{"formula": "manganese ruthenium germanide (MnRuGe4)", "sg": "I4/mcm, No. 140", "xc": "r2SCAN", "Bader volume averaged over Mn sites [Å³]": 11.8, "Bader volume averaged over Ru sites [Å³]": 16.5, "Bader volume averaged over Ge sites [Å³]": 17.1}
{"formula": "lanthanum chromium molybdenum oxide (LaCrMoO6)", "sg": "P-31c, No. 163", "xc": "r2SCAN+U", "Bader volume averaged over La sites [Å³]": 19.1, "Bader volume averaged over Cr sites [Å³]": 7.6, "Bader volume averaged over Mo sites [Å³]": 8.3, "Bader volume averaged over O sites [Å³]": 13.9}
{"formula": "Ba-Cu-Zn compound Ba3CuZn3", "sg": "C2/m, No. 12", "xc": "r2SCAN", "Bader volume averaged over Ba sites [Å³]": 32.9, "Bader volume averaged over Cu sites [Å³]": 22.9, "Bader volume averaged over Zn sites [Å³]": 31.3}
{"formula": "Mg-Cu-Au compound MgCu4Au", "sg": "F-43m, No. 216", "xc": "r2SCAN", "Bader volume averaged over Mg sites [Å³]": 5.7, "Bader volume averaged over Cu sites [Å³]": 13.3, "Bader volume averaged over Au sites [Å³]": 22.5}
{"formula": "manganese indium iodide (MnIn2I4)", "sg": "P2_1/m, No. 11", "xc": "r2SCAN+U+rVV10", "Bader volume averaged over Mn sites [Å³]": 15.8, "Bader volume averaged over In sites [Å³]": 32.0, "Bader volume averaged over I sites [Å³]": 48.8}
{"formula": "strontium plutonium hafnium nitride (Sr2PuHfN4)", "sg": "P2/m, No. 10", "xc": "r2SCAN", "Bader volume averaged over Sr sites [Å³]": 16.6, "Bader volume averaged over Pu sites [Å³]": 16.7, "Bader volume averaged over Hf sites [Å³]": 11.5, "Bader volume averaged over N sites [Å³]": 15.3}
{"formula": "strontium copper chromium selenide (SrCuCrSe3)", "sg": "P2_1/m, No. 11", "xc": "r2SCAN", "Bader volume averaged over Sr sites [Å³]": 19.0, "Bader volume averaged over Cu sites [Å³]": 13.0, "Bader volume averaged over Cr sites [Å³]": 11.0, "Bader volume averaged over Se sites [Å³]": 29.4}
{"formula": "C8H4F3NO3", "sg": "Pnma, No. 62", "xc": "r2SCAN+rVV10", "Bader volume averaged over C sites [Å³]": 8.9, "Bader volume averaged over H sites [Å³]": 5.4, "Bader volume averaged over O sites [Å³]": 17.2, "Bader volume averaged over N sites [Å³]": 7.2, "Bader volume averaged over F sites [Å³]": 14.5}
{"formula": "La4BiPS2", "sg": "P2/m, No. 10", "xc": "r2SCAN+rVV10", "Bader volume averaged over La sites [Å³]": 23.3, "Bader volume averaged over Bi sites [Å³]": 41.5, "Bader volume averaged over P sites [Å³]": 33.5, "Bader volume averaged over S sites [Å³]": 30.1}
{"formula": "CaRuAl11", "sg": "C2/m", "xc": "r2SCAN", "Bader volume averaged over Ca sites [Å³]": 13.8, "Bader volume averaged over Ru sites [Å³]": 35.5, "Bader volume averaged over Al sites [Å³]": 15.4}
{"formula": "TaV2Rh", "sg": "P42/mmc", "xc": "r2SCAN", "Bader volume averaged over Ta sites [Å³]": 15.0, "Bader volume averaged over V sites [Å³]": 11.6, "Bader volume averaged over Rh sites [Å³]": 20.8}
{"formula": "Mg-Zr compound MgZr8", "sg": "I4/mmm, No. 139", "xc": "r2SCAN", "Bader volume averaged over Mg sites [Å³]": 7.5, "Bader volume averaged over Zr sites [Å³]": 25.0}
{"formula": "Zr-Zn-Ga compound ZrZnGa", "sg": "Pnma, No. 62", "xc": "r2SCAN", "Bader volume averaged over Zr sites [Å³]": 15.7, "Bader volume averaged over Zn sites [Å³]": 16.3, "Bader volume averaged over Ga sites [Å³]": 19.1}
{"formula": "La-Mg-Rh compound LaMg4Rh", "sg": "Pmma, No. 51", "xc": "r2SCAN", "Bader volume averaged over La sites [Å³]": 28.7, "Bader volume averaged over Mg sites [Å³]": 14.7, "Bader volume averaged over Rh sites [Å³]": 52.5}
{"formula": "Hf-Zr-Ir compound HfZrIr6", "sg": "P4/mmm, No. 123", "xc": "r2SCAN", "Bader volume averaged over Hf sites [Å³]": 10.8, "Bader volume averaged over Zr sites [Å³]": 10.9, "Bader volume averaged over Ir sites [Å³]": 16.9}
{"formula": "Mg-Pt-Ag-Zn compound MgPtAgZn", "sg": "F-43m, No. 216", "xc": "r2SCAN", "Bader volume averaged over Mg sites [Å³]": 5.3, "Bader volume averaged over Pt sites [Å³]": 25.3, "Bader volume averaged over Ag sites [Å³]": 19.0, "Bader volume averaged over Zn sites [Å³]": 12.5}
{"formula": "La-Sc-Cu compound La2ScCu2", "sg": "P4/mbm, No. 127", "xc": "r2SCAN", "Bader volume averaged over La sites [Å³]": 25.5, "Bader volume averaged over Sc sites [Å³]": 21.4, "Bader volume averaged over Cu sites [Å³]": 25.2}
{"formula": "Y-Pd-Al compound Y2Pd4Al5", "sg": "Fmmm, No. 69", "xc": "r2SCAN", "Bader volume averaged over Y sites [Å³]": 16.2, "Bader volume averaged over Pd sites [Å³]": 27.7, "Bader volume averaged over Al sites [Å³]": 11.5}
{"formula": "Mg4Se3S", "sg": "R3m, No. 160", "xc": "r2SCAN+rVV10", "Bader volume averaged over Mg sites [Å³]": 6.7, "Bader volume averaged over Se sites [Å³]": 44.5, "Bader volume averaged over S sites [Å³]": 40.9}
{"formula": "Nb-Ni-Cu compound NbNi5Cu2", "sg": "I4/mmm, No. 139", "xc": "r2SCAN", "Bader volume averaged over Nb sites [Å³]": 12.0, "Bader volume averaged over Ni sites [Å³]": 11.5, "Bader volume averaged over Cu sites [Å³]": 11.1}
{"formula": "Li4NiV3(PO4)4", "sg": "Pm, No. 6", "xc": "r2SCAN+U", "Bader volume averaged over Li sites [Å³]": 3.0, "Bader volume averaged over Ni sites [Å³]": 9.4, "Bader volume averaged over V sites [Å³]": 10.6, "Bader volume averaged over P sites [Å³]": 2.8, "Bader volume averaged over O sites [Å³]": 13.9}
{"formula": "neodymium osmium arsenide (NdOs4As12)", "sg": "Im-3, No. 204", "xc": "r2SCAN", "Bader volume averaged over Nd sites [Å³]": 19.4, "Bader volume averaged over Os sites [Å³]": 18.2, "Bader volume averaged over As sites [Å³]": 18.5}
{"formula": "C12H14Br2CdN2", "sg": "P2_1/c, No. 14", "xc": "r2SCAN+rVV10", "Bader volume averaged over N sites [Å³]": 13.9, "Bader volume averaged over H sites [Å³]": 6.6, "Bader volume averaged over Cd sites [Å³]": 16.4, "Bader volume averaged over C sites [Å³]": 10.3, "Bader volume averaged over Br sites [Å³]": 36.3}
{"formula": "Mg(VO)4(PO4)4", "sg": "P1", "xc": "r2SCAN+U", "Bader volume averaged over Mg sites [Å³]": 5.0, "Bader volume averaged over V sites [Å³]": 6.8, "Bader volume averaged over P sites [Å³]": 2.8, "Bader volume averaged over O sites [Å³]": 14.6}
{"formula": "La2Rh3ZnSb4", "sg": "P-4m2", "xc": "r2SCAN", "Bader volume averaged over La sites [Å³]": 23.0, "Bader volume averaged over Rh sites [Å³]": 21.5, "Bader volume averaged over Zn sites [Å³]": 15.9, "Bader volume averaged over Sb sites [Å³]": 23.8}
{"formula": "LiTl2LaBr6", "sg": "P21/c", "xc": "r2SCAN+rVV10", "Bader volume averaged over Li sites [Å³]": 4.0, "Bader volume averaged over Tl sites [Å³]": 31.7, "Bader volume averaged over La sites [Å³]": 21.3, "Bader volume averaged over Br sites [Å³]": 38.5}
{"formula": "Sc-Mg-Zn compound Sc5Mg4Zn2", "sg": "Pbam, No. 55", "xc": "r2SCAN", "Bader volume averaged over Sc sites [Å³]": 16.3, "Bader volume averaged over Mg sites [Å³]": 21.2, "Bader volume averaged over Zn sites [Å³]": 35.8}
{"formula": "La3BeScS7", "sg": "P63", "xc": "r2SCAN", "Bader volume averaged over La sites [Å³]": 21.3, "Bader volume averaged over Be sites [Å³]": 2.1, "Bader volume averaged over Sc sites [Å³]": 9.6, "Bader volume averaged over S sites [Å³]": 28.8}
{"formula": "Y8Ge3TeSe4", "sg": "R-3m, No. 166", "xc": "r2SCAN+rVV10", "Bader volume averaged over Y sites [Å³]": 16.2, "Bader volume averaged over Ge sites [Å³]": 34.5, "Bader volume averaged over Te sites [Å³]": 37.4, "Bader volume averaged over Se sites [Å³]": 33.1}
{"formula": "LiScTeSe", "sg": "P3m1, No. 156", "xc": "r2SCAN+rVV10", "Bader volume averaged over Li sites [Å³]": 4.0, "Bader volume averaged over Sc sites [Å³]": 11.3, "Bader volume averaged over Te sites [Å³]": 45.7, "Bader volume averaged over Se sites [Å³]": 39.8}
{"formula": "barium yttrium sulfide (BaYS2)", "sg": "R3m, No. 160", "xc": "r2SCAN+rVV10", "Bader volume averaged over Ba sites [Å³]": 27.9, "Bader volume averaged over Y sites [Å³]": 15.3, "Bader volume averaged over S sites [Å³]": 30.0}
{"formula": "Ba3Te2S", "sg": "P-3m1, No. 164", "xc": "r2SCAN+rVV10", "Bader volume averaged over Ba sites [Å³]": 29.2, "Bader volume averaged over Te sites [Å³]": 54.1, "Bader volume averaged over S sites [Å³]": 40.3}